Calculated properties

## cubic yttrium oxide (Ia-3), Ge_Y–Ge_Y complex, charge -2, on the Y site with 6 O at 2.25 to 2.33 Å and the Y site with 6 O at 2.28 Å, atom: Ge with 3 O at 1.86 to 2.10 Å, part of the defect
r²SCAN ΔSCF results
remark: such values missed their lab check
Ge 2p core-level shift with respect to Ge_Y in the +1 charge state: -2.55 eV
initial-state term of ΔE_B(Ge 2p) (reference: Ge on the Y site, defect charge +1): -2.42 eV
final-state contribution to the Ge 2p core-level shift relative to Ge on the Y site in charge state +1: -0.13 eV

## TaSi2 (tantalum disilicide) (P6222), free-standing [0001] NW (diameter 0.47 nm), 8 atoms per unit cell, composition Ta3Si5, T = 300 K, transport along the wire axis
PBEsol + non-self-consistent spin-orbit coupling on rescaled r²SCAN geometries results
remark: not checked against measurements; very sensitive to the Fermi level
G_ball (ΔE_F = -0.2 eV): 2.74 G₀
G_ball (ΔE_F = -0.1 eV): 2.94 G₀
G_ball (ΔE_F = +0.1 eV): 1.04 G₀
G_ball (ΔE_F = +0.2 eV): 0.980 G₀

## BAs (boron arsenide) (F-43m), pure shear stress on the (001) plane in the [100] direction
RPBE results
true shear stress τ at γ = 21%: 25.4 GPa
true shear stress τ at γ = 24.5%: 28.1 GPa
true shear stress τ at γ = 28%: 30.5 GPa
true shear stress τ at γ = 31.5%: 32.4 GPa
true shear stress τ at γ = 35%: 33.3 GPa
true shear stress τ at γ = 38.5%: 33.1 GPa

## amorphous SiO2 (4.1 OH/nm²), etch step (*O)3Si(OH) + HF(g) + HF(g) → (*O)2SiF(OH) + *OH + HF(g) (HF breaking the Si-O back bond, with a second HF as the proton's relay), Si site with initial Si–O bond lengths of 1.60, 1.63, 1.64 and 1.64 Å, cell area 1.45 nm²
HSE06-D3(BJ)//r²SCAN+rVV10 results
remark: not checked against measurements; one patch of a glass that a learned potential made; one site of one small amorphous model; the surface is metastable, as it has a lower form
total co-adsorption energy of the two molecules in the initial state, negative for binding: -1.20 eV

## initially clean (10-10) surface of GaN after 4.1 N per nm² have each been replaced by 3 Br, reaction N(surface) + 3 HBr(g) → 3 Br(surface) + NH3(g), 0.99 nm² slab cell
r²SCAN+rVV10 results
remark: not checked against measurements; a rebuilt layer, which a real surface needn't reach
ΔE_r averaged over coverage from 0 to this value: -3.60 eV
avg. reaction energy, initial coverage 3.0 nm⁻², final coverage as stated: -2.37 eV

## subsurface C_i beneath Al/Ru-terminated RuAl(110), 1.3 C atoms/nm², lowest-energy site 2.15–4.3 Å below the surface
BEEF-vdW on rescaled rev-vdW-DF2 geometries results
remark: the same calculation in rev-vdW-DF2 missed its lab check on pure metals
E_abs(C) relative to gas-phase CH4 minus 2 H2 (negative = energetically favorable): 2.37 eV
relative energy vs. surface C: 1.00 eV

## hydroxylated (0001) surface of wurtzite ZnO with 5.6 bridging OH groups per nm², C atom (in C2H6Al; bonded to 3 H and Al; C-Al 1.96 Å) of reacted AlMe3 (split into C2H6Al (on O) and CH3 (on Zn)), 0.92 nm⁻² coverage
HSE06 ΔSCF on r²SCAN+rVV10 geometries results
remark: not checked against measurements; the slab has an unscreened polarization field; other products may be lower
C 1s XPS chemical shift vs. gas-phase Al(CH3)3 (its C bonded to 3 H and Al): -3.06 eV

## clean NiSi(010) surface (indexed in Pnma with b as the shortest axis), C atom (bonded to H, 2 C and Zr; one of 5 alike) of intact adsorbed ZrCp(NMe2)3, 0.44 nm⁻² coverage
r²SCAN on r²SCAN+rVV10 geometries results
remark: the thin slab distorts; the surface is metastable, as it has a lower form; partly dissociated, with a bond stretched by over 18%; a charge-transfer final state, so the main line may lie higher
q_Bader(C) with the core hole (hole charge included): -1.30 e
ΔN_Bader of the adsorbate (core-hole state minus ground state, overestimates charge transfer): 0.65

## one Au adatom on graphene stretched biaxially by 3%
r²SCAN+rVV10 results
adatom–C bond length (shortest) at the lowest-barrier diffusion transition state: 2.44 angstrom
perpendicular height at the transition state for the most favourable hop, referenced to the clean surface's highest atom: 2.39 angstrom
net atomic charge from Bader analysis at the saddle of the easiest hop: -0.06 e
Hirshfeld spin moment (absolute value) of the diffusing adatom at the top of the lowest hopping barrier: 0.80 Bohr magnetons

## amorphous Al2O3 on β-Ga2O3(-201), interstitial H (charge +1; 0.5 Å into the amorphous Al2O3 from the interface; nearest its centre are H at 0.0 Å, O at 1.0 Å and O at 2.3 Å) in a stack
PBEsol on HSE06 geometries results
remark: atoms' shifts narrowly missed their lab check; one small model of the interface; the glass has partly ordered
defect-induced Al 2p XPS binding energy shift in the initial-state approximation for an atom located 2.4 Å from the center of the defect, ranked 2nd of the 3 types there in descending order of value: 0.70 eV
defect-induced chemical shift of the aluminum 2p binding energy (initial state, one atom, highest value among 3 environments at 2.4 Å from the defect centre): 0.84 eV
initial-state contribution to the defect-induced O 1s binding-energy shift of an atom 2.7 Å from the defect's center: 0.39 eV
initial-state contribution to the defect-induced Ga 2p binding-energy shift of an atom 2.7 Å from the defect's center: 0.34 eV
initial-state contribution to the defect-induced O 1s binding-energy shift of an atom 2.9 Å from the defect's center: 0.61 eV
initial-state contribution to the defect-induced Al 2p binding-energy shift of an atom 3.1 Å from the defect's center: 0.42 eV

## amorphous ternary oxide containing indium and zinc in a mole ratio of 1 to 1, O atom (bonded to 1 In and 3 Zn; 2.99 Å from the defect) at interstitial H (charge -1; as a hydroxyl; nearest metals Zn at 2.6 Å, Zn at 2.6 Å, In at 2.7 Å, In at 2.7 Å and Zn at 3.0 Å)
LAK on r²SCAN geometries results
remark: such values missed their lab check; a learned potential made the glass; it may ionize in a larger cell; metals trap two of the electrons, and in HSE06 such forms are almost never as stable as charge +1; includes a lasting rearrangement of the glass
¹⁷O C_Q: 2.34 MHz

## Rh(C2H4)2Cp adsorbed on Rh(111) precovered with 7.6 CO per nm², slab cell with a surface area of 1.57 nm²
RPBE//rev-vdW-DF2 results
remark: the same calculation in rev-vdW-DF2 missed its lab check on clean surfaces
formation energy (against Rh(C2H4)2Cp(g)): 0.41 eV
change in adsorption energy relative to the clean surface (positive = weaker binding): 0.14 eV

## interstitial H in amorphous Ga-Zn oxide (Ga:Zn = 1:1), 162-atom sample no. 7
HSE06 + transition-state theory with r²SCAN prefactors results
remark: a learned potential made the glass; the activation energy is too high, to judge by measurements
log10 defect diffusivity (cm²/s), 100 °C, E_F at conduction band minimum, trapping at q = -1: -17.3
log10 defect diffusivity (cm²/s), 200 °C, E_F at conduction band minimum, trapping at q = -1: -14.1
log10 defect diffusivity (cm²/s), 300 °C, E_F at conduction band minimum, trapping at q = -1: -12.0
log10 defect diffusivity (cm²/s), 400 °C, E_F at conduction band minimum, trapping at q = -1: -10.6

## β-Ga2O3 (C2/m), S on O's site next to interstitial Li, charge +1, on the O site with 3 Ga at 1.84 to 1.94 Å, atom: S with 3 Ga at 2.17 to 2.29 Å and 1 O at 2.81 Å, part of the defect
r2SCAN results
net Bader charge on S in the ground state: -0.97 e

## TaN (tantalum nitride) (Fm-3m), freestanding 0.66 nm thick membrane with (100) surface orientation, made, 3-layer slab at 300 K, current in the [001] direction
RPBE on rescaled r²SCAN geometries results
remark: not checked against measurements
ballistic electrical conductance per unit width with a rigid -0.2 eV shift of the Fermi level: 11.3 G₀/nm
ballistic electrical conductance per unit width with a rigid -0.1 eV shift of the Fermi level: 13.1 G₀/nm
ballistic electrical conductance per unit width with a rigid +0.1 eV shift of the Fermi level: 13.9 G₀/nm
ballistic electrical conductance per unit width with a rigid +0.2 eV shift of the Fermi level: 13.0 G₀/nm

## MgZnO2 (space group 26, Pmc2₁) with an Nb concentration of 6.6×10²⁰ cm⁻³ on Zn sites (3.12% of them), atomically ordered alloy, neutral dopants on a regular lattice, r2SCAN cell of the dopant-free crystal, SOC off
r2SCAN results
remark: not checked against measurements
ε_F − ε_c for rigid undoped-host bands at matched electron concentration: 0.752 eV
density of states at E_F with the host bands unperturbed and E_F shifted to give the same electron concentration: 1.6e+21 per eV per cm³

## formation of neutral [Fe(C2H6O7P2)(H2O)4] plus H2O and H⁺ from the [Fe(C2H7O7P2)(H2O)5]⁺ cation in water, ligand, in any protonation state: 1-hydroxyethane-1,1-diphosphonate
ωB97M-V/C-PCM//B3LYP-D4 with no outer waters and a literature proton hydration energy results
remark: the same calculation in ωB97M-V/SMD missed its lab check
−log₁₀ K_a (T = 25 °C): -6.1

## hydroxylated monoclinic HfO2(-111) with terminal and bridging OH densities of 2.3 and 2.3 nm⁻² respectively, band of the Hf-N stretch of NH bonded to C and Hf (mixed with the skeletal bend at CH bonded to two C; bend of NH bonded to C and Hf; the higher in wavenumber of 2 such; one mode per cell) at the reacting site after the step OH* + aniline → NHPh* + H2O, 1.3 nm² per periodic cell
rev-vdW-DF2 results
remark: not checked against measurements; the product may have lower forms
absolute IR intensity A per cell (E-field perpendicular to the surface): 0.0 km/mol

## 3C-silicon carbide (F-43m), B_C center, total magnetic moment 1 μB for q = 0 and 0 μB for q = -1
r2SCAN results
remark: from an extrapolated curve; such values missed their lab check
E(q = 0, R_eq of q = -1) − E(q = 0, R_eq of q = 0): 0.25 eV
Huang–Rhys factor in charge state 0, starting from the geometry of charge state -1: 3.9

## 2H-aluminum nitride, Be_Al–H_i complex, charge -1, spin 1/2, about Cs symmetry, nucleus: N with 1 Be at 1.86 Å, 3 Al at 1.87 to 1.91 Å and 1 H at 2.01 Å, 2.01 Å from the atom with the most spin, mean of 2 alike
HSE06 results
remark: this charge is never the stable one
nitrogen-14 hyperfine interaction tensor eigenvalue closest to zero: 14.8 MHz
intermediate-magnitude principal value of the ¹⁴N hyperfine tensor: 14.8 MHz
¹⁴N HFC tensor principal value of greatest magnitude: 28.5 MHz
part of the ¹⁴N hyperfine constant a_iso due to core-electron spin polarization: -4.14 MHz

## Ru(0001) with no preadsorbed species, band of the symmetric Si-Cl stretch of Cl bonded to Ru and Si (mixed with the Ru-Si stretch of Si bonded to three Cl and Ru; one mode per cell) at the reacting site after the step SiCl4 → SiCl3* + Cl*, 1.0 nm² per periodic cell
r²SCAN+rVV10 results
remark: such values missed their lab check in r2SCAN+rVV10; the product may have lower forms
harmonic frequency: 408 cm⁻¹

## the gas-phase protolysis MoCl2F2 + HF → MoClF3 + HCl
ωB97X-D3(BJ) results
r_Mo–F (new bond in product 1): 1.84 angstrom
Mo–F Mayer bond order in the first product (new bond): 0.89
Hirshfeld atomic charge of molybdenum in product 1: 0.91 e
d(H–Cl) of the new bond in the second product: 1.28 angstrom
MBO of the newly formed H–Cl bond in product 2: 0.99

## interstitial O near the interface of amorphous Al2O3 on monolayer MoS2, 5.5 Å into the amorphous Al2O3 from interface 1, bonded to 2 Al + 1 O at charge +1, bonded to 3 Al at charge -2
r²SCAN+rVV10 results
remark: one site in one model; shallow levels aren't counted; its depth differs with its charge
q_stable at E_F = E_V(monolayer MoS2): 0.00 e
energetically favored charge state for a Fermi energy at the bottom of the conduction band of single-layer MoS2: -2 e

## bare (110) facet of GaAs, gain peak (mostly the rock of CH3 bonded to N; the higher in wavenumber of 2 such) in the infrared difference spectrum (after less before, reacting groups only, field normal to the surface, 20 cm-1 line width) of the step SiMe3(NMe2) → SiMe3* + NMe2*, 1.4 nm² per periodic cell
r²SCAN+rVV10 results
remark: not checked against measurements; the product may have lower forms
per-cell gain in infrared absorption intensity, given as that of one equally tall line: 7.9 km/mol